SiFI2(ads) → SiI2(ads) + F(ads) on Si-terminated NbSi2(10-12) by rev-vdW-DF2 (remark: not checked against measurements; the surface itself rearranges) => ΔEr (each adsorbed species calculated separately) 0.10 eV
reaction Ni(EtCp)* + O* → Ni* + cyclo[C(CH2CH3)(O)CHCHCHCH]* on Ni(111) by RPBE//rev-vdW-DF2 (remark: this method puts whole depositions too far uphill) => ΔEr (each adsorbed species calculated separately) 1.81 eV
the reaction ScBr* → Sc* + Br* on Al/Sc-terminated Al3Sc(111) precovered with 13.8 Al per nm², 1.16 nm² cell by RPBE//rev-vdW-DF2 (remark: this method puts whole depositions too far uphill) => ΔEr (each adsorbed species calculated separately) 1.47 eV
reaction Ti(CH3)(Cp)* → Ti(CH3)* + (Cp)* on Si-terminated C49-TiSi2(021) (axes a < c < b) by rev-vdW-DF2 (remark: this method puts whole depositions too far uphill) => ΔEr (each adsorbed species calculated separately) 1.06 eV
elementary step *Al(CH3)3 + *RuCl2(CO)3 → *Al(CH3)3Cl + *RuCl(CO)3 on the Ru(0001) surface by r2SCAN+rVV10//rev-vdW-DF2 (remark: this method puts whole depositions too far uphill; a bond is so stretched that an adsorbate may be little more than its pieces) => ΔEr (each adsorbed species calculated separately) -1.22 eV
CH2CCCHCH2CHC(ads) → CCHCH2CHC(ads) + CH2C(ads) on Ir(111) by r2SCAN+rVV10//rev-vdW-DF2 (remark: not checked against measurements) => ΔEr (each adsorbed species calculated separately) -1.16 eV
SiCl3OCH3(ads) → SiCl2OCH3(ads) + Cl(ads) on Si-terminated TaSi2(10-12) by optB88-vdW//rev-vdW-DF2 (remark: not checked against measurements) => ΔEr (each adsorbed species calculated separately) -1.18 eV
NH2N* decomposition to NHN* + H* over Mo/N-terminated β-Mo2N(001) by r2SCAN+rVV10//rev-vdW-DF2 (remark: not checked against measurements) => ΔEr (each adsorbed species calculated separately) -0.70 eV
bond scission of adsorbed SiH2Cl that gives SiH2* and Cl* on molybdenum (110) by r2SCAN+rVV10//rev-vdW-DF2 (remark: not checked against measurements) => ΔEr (each adsorbed species calculated separately) -1.05 eV
HfSiO4 (amorphous), reaction Si-O + H2O → Si-OH + H-O of one molecule with one Si-O bond, lowest found in a search over such bonds by PBE0-D3(BJ) on r2SCAN+rVV10 geometries (remark: the same calculation in r2SCAN+rVV10 missed its lab check on reaction energies; a learned potential made the glass; the search is unsure in glasses with a metal) => reaction energy relative to the gas-phase molecule and the pristine glass (negative = exothermic) -0.96 eV
elementary step Ir(CH2CHCH2)* + H* ⟶ Ir* + CH3CHCH2* on Al/Ir-terminated IrAl(110) by optB88-vdW//rev-vdW-DF2 (remark: this method puts whole depositions too far uphill) => ΔEr (each adsorbed species calculated separately) 0.78 eV
C2H2(ads) → CHC(ads) + H(ads) on Si-terminated NiSi2(111) by rev-vdW-DF2 (remark: not checked against measurements) => ΔEr (each adsorbed species calculated separately) 0.86 eV
amorphous Si3N4 with surface densities of 4.3 NH2 and 4.3 NH per nm², reaction Ru(chd)(CO)3 → Ru(chd)(CO)2* + CO (Ru(chd)(CO)3 = tricarbonyl(1,3-cyclohexadiene)ruthenium) at a full inhibitor layer of acetylacetone (enol) (bound by Hacac + NH2* → C5H7O2* + NH3; 3.4 per nm²), less one molecule per cell,, 1.16 nm² cell by HSE06-D3(BJ)//r2SCAN+rVV10 (remark: not checked against measurements; its edge-sharing tetrahedra may be unusually reactive; one patch of a glass that a learned potential made; the slab has a lower form) => ΔE_rxn (separated reactants → adsorbed products) 1.76 eV, reaction energy from the separated reactants to the separated products 1.56 eV
amorphous HfO2 with 6.7 OH/nm², reaction C4H10O3P* + H2O → BuPO3H2 + OH* at a full inhibitor layer of butylphosphonic acid (bound by BuPO3H2 + OH* → PC4H10O3* + H2O; 3.3 per nm²), 1.19 nm² cell by optB88-vdW//r2SCAN+rVV10 (remark: r2SCAN+rVV10 missed its lab check on layers' densities and losses; one patch of a glass that a learned potential made) => ΔE_rxn (separated reactants → adsorbed products) -0.08 eV, reaction energy from the separated reactants to the separated products 2.25 eV, energy of desorption of the volatile product 2.32 eV
amorphous TiO2 with 4.1 OH per nm², reaction O-H* + Hf(MeCp)2Me(OMe) → O-Hf(MeCp)2Me* + MeOH (Hf(MeCp)2Me(OMe) = methoxo(methyl)bis(methylcyclopentadienyl)hafnium), 1.46 nm² cell by optB88-vdW//r2SCAN+rVV10 (remark: not checked against measurements; one patch of a glass that a learned potential made) => ΔE_rxn (separated reactants → adsorbed products) -1.62 eV, reaction energy from the separated reactants to the separated products -1.30 eV, energy of desorption of the volatile product 0.31 eV
CHCHCHC(ads) → CHCHC(ads) + CH(ads) on Pt(111) by RPBE//rev-vdW-DF2 (remark: not checked against measurements) => ΔEr (each adsorbed species calculated separately) 0.04 eV
clean Si(001)-(2×1) apart from the reaction site, reaction Si2H5* → SiH(SiH3)* + H* (decomposition of an adsorbed fragment; the group's H moves to a surface Si atom that is two bonds from its site, and its Si atom bonds to a surface Si atom that is two bonds from its site) at the two atoms of one dimer (Si-Si2H5 and Si-H), 2.36 nm² cell by HSE06-D3(BJ)//r2SCAN+rVV10 (remark: not checked against measurements; a bare dimer is flat rather than buckled in some state; its electronic state is in doubt) => ΔE to the best-site product found -0.76 eV
the reaction CH2C(O)O* + O* → CHC(O)O* + OH* on Rh(211) by RPBE//rev-vdW-DF2 (remark: not checked against measurements) => ΔEr (each adsorbed species calculated separately) 0.06 eV
bond-breaking step that turns adsorbed CH3NH into adsorbed CH2NH plus hydrogen adatom on Co/Si-terminated CoSi2(110) by RPBE//rev-vdW-DF2 (remark: not checked against measurements) => ΔEr (each adsorbed species calculated separately) 0.47 eV
hydroxylated m-ZrO2(-111), bridging OH coverage 4.5 nm⁻², reaction Mo(C6H6)2 → Mo(C6H6)* + C6H6, 1.33 nm² cell by rev-vdW-DF2//r2SCAN+rVV10 (remark: not checked against measurements; a structure isn't fully relaxed) => reaction energy from the separated reactants to the separated products 0.03 eV
Cu(111) (clean surface), reaction C3H7Cl2Si* → C3H7* + Cl2Si* at a full inhibitor layer of trichloro(propyl)silane (bound by Si(nPr)Cl3 → SiC3H7Cl2* + Cl*; 2.0 per nm²), 1.48 nm² cell by RPBE//r2SCAN+rVV10 (remark: r2SCAN+rVV10 missed its lab check on layers' densities and losses; the products may lie far above their lowest places) => ΔEr (products adsorbed on the surface) 1.70 eV
Ge(100)-(2×1) with H-Ge-Ge-H surface dimers (one H per dimer atom), reaction Ge2H6 → GeH2(GeH3)* + H*, 1.28 nm² cell by optB88-vdW//r2SCAN+rVV10 (remark: not checked against measurements) => ΔE_rxn (separated reactants → adsorbed products) -0.52 eV
elementary step CH2CC* + * → CHCC* + H* on θ-CuAl2(001) with Al termination by r2SCAN+rVV10//rev-vdW-DF2 (remark: not checked against measurements; the surface itself rearranges) => ΔEr (each adsorbed species calculated separately) 0.60 eV
the reaction NCH2CHN* → CH2CHN* + N* on Al/Ni-terminated NiAl(110) by rev-vdW-DF2 (remark: not checked against measurements) => ΔEr (each adsorbed species calculated separately) 0.20 eV